Simulation summary

According to ωB97M-V//ωB97X-D3(BJ), the gas-phase insertion Pt(CH3)2(CO)2 + SiH2 → Pt(SiH2CH3)(CH3)(CO)2 (remark: this method missed its lab check on transition metals' reaction enthalpies) has an enthalpy change of the reaction at 298 K of -308.8 kJ/mol, a reaction free energy ΔG at 100 °C and 1 bar of -249.8 kJ/mol, a reaction free energy ΔG at 200 °C and 1 bar of -233.6 kJ/mol, a reaction free energy ΔG at 300 °C and 1 bar of -217.5 kJ/mol and a reaction free energy ΔG at 400 °C and 1 bar of -201.5 kJ/mol.
At the DD-RSH-CAM level, a Se dopant on an O site in sinoite (disilicon dinitride oxide) (remark: the carriers may be the host's own; a charge may not be stable; the host's gap may be too wide) shows a (+2/+1) charge transition level above the VBM of 0.75 eV and a (+2/+1) charge transition level below the CBM of 7.36 eV.
According to r2SCAN meta-GGA, polar orthorhombic (Pca21) ZrO2 with Y on 3.12% of the cation sites, Ga on 3.12% of the cation sites and compensating vacancies on 1.56% of the O sites (stress-free, one quasi-random Zr30YGaO63 cell, uniform polarization reversal through the tetragonal structure) (remark: the same calculation in r2SCAN+rVV10 missed its lab check; real films switch at far lower fields) has an intrinsic coercive field for forward switching, from the steepest slope of the energy path of 5.8 MV/cm and an intrinsic E_c from the steepest slope of the path (backward) of 4.0 MV/cm.
At the ωB97X-D3(BJ) level, gaseous W(CO)4(NH3)⁻ (doublet, anion of: amminetetracarbonyltungsten) shows a shortest center-to-ligand W-C distance of 1.933 angstrom, a longest W–C distance from the central atom to a ligand of 2.028 angstrom, a W–N separation of 2.354 angstrom, a smallest ∠(C–W–C) of 88 deg, a max. bond angle C-W-C of 165 deg and a θ_min(C–W–N) of 88 deg.
According to scalar-relativistic r²SCAN, the isolated neutral Li–S diatomic system (lowest electronic state found, unrestricted calculation) has a number of spin-up minus spin-down electrons with the atoms 0.25 Å apart of 1, a number of spin-up minus spin-down electrons with the atoms 0.3 Å apart of 1, a number of spin-up minus spin-down electrons with the atoms 0.35 Å apart of 1, a number of spin-up minus spin-down electrons with the atoms 0.4 Å apart of 1, a number of spin-up minus spin-down electrons with the atoms 0.45 Å apart of 1 and a number of spin-up minus spin-down electrons with the atoms 0.5 Å apart of 1.
According to DFT (PBEsol), monoclinic (P21/c) Hf0.5Zr0.5O2 with Y on 12.5% of the cation sites and Ta on 12.5% of the cation sites (stress-free, one quasi-random Hf12Zr12Y4Ta4O64 cell) has a direction-averaged clamped-strain static permittivity of 20.2, a lowest principal static κ at fixed strain of 16.4, an intermediate principal component of the static permittivity tensor (clamped) of 21.0 and a highest principal component of the static clamped-strain permittivity of 23.2.
At the HSE06 (partly with r²SCAN force constants) + T-matrix and Boltzmann transport level, substitutional F in diamond cubic elemental silicon (defect charge +1, F in a relaxed off-site position, scattering by free carriers excluded, 1e20 defects per cm³, at 300 K within the RTA) (remark: the same calculation in r2SCAN missed its lab check on dopants that give free carriers; from a small supercell, whose images affect the defect strongly; rough, as an atom is too loosely held to be harmonic; rough, as it relaxed to another structure than r2SCAN's; that move may be an artifact of one k-point; rough, as its distortion may be an artifact of one k-point) shows a phonon frequency f_50 at 50% of the accumulated κ_ph of 4.5 THz and a phonon mean-free-path threshold below which 50% of heat conduction occurs of 23 nm.
According to ωB97X-D3(BJ), the gas-phase oxidative addition Pt(CH3)2 + Si2H6 → Pt(SiH3)2(CH3)2 (remark: a species has a lower, rearranged form) has a cleaved Si-Si bond distance in the product of 3.15 angstrom, a Mayer bond order of the broken Si–Si bond in the product of 0.10, a d(Pt–Si) of the new bond in the product of 2.29 angstrom, a Mayer's bond order for the new platinum-silicon bond in the reaction product of 0.93 and a q(Pt) (Hirshfeld, product) of 0.26 e.
At the r2SCAN meta-GGA level, Si-substituted Al0.75Sc0.25N in the rocksalt structure (cation-site occupancy: 18.8% Si, 6.25% compensating vacancies) (relaxed lattice parameters and positions (zero stress), one Al24Sc12Si9N48 SQS, no configurational averaging) (remark: the same calculation in HSE06 missed its lab check) shows a theoretical band gap E_g (counting any defect levels) of 1.61 eV.
At the LAK on r²SCAN geometries level, an In atom (bonded to 6 O; 2.77 Å from the defect) at interstitial H (charge +1; as a hydroxyl; nearest metals Ga at 2.3 Å, Ga at 2.7 Å, Zn at 2.7 Å, In at 2.8 Å and Zn at 3.0 Å) in amorphous InGaZnO4 quenched at 270 K/ps (remark: such values missed their lab check, which had only other elements; a learned potential made the glass) shows a C_Q(¹¹⁵In) of -199 MHz.
According to ωB97M-V//r²SCAN+rVV10, the etch step (*Br)2(*O)2HfBr2 → the surface without it + HfBr4(g) (HfBr4 leaving; once the site has reacted with 4 HBr) on clean amorphous HfO2 surface (1.19 nm^2 surface supercell) (remark: not checked against measurements; a lower path may exist; it's only for a move to another site; one patch of a glass that a learned potential made; other bonds change too; the saddle may be that of another motion) has an overall activation barrier including product desorption (maximum energy increase from any state to a subsequent one) of 2.83 eV.
At the DD-PBE0 level, Cl_O in amorphous In-Ga-Zn-O (In:Ga:Zn = 4:2:3) (at the oxygen site bound to gallium at 1.89 and 1.92 Å and to indium at 2.29 and 2.30 Å prior to defect formation) (remark: a learned potential made the glass; not checked against measurements; one site in one model; includes a lasting rearrangement of the glass) shows a (+1/−1) charge transition level below the CBM of -0.75 eV.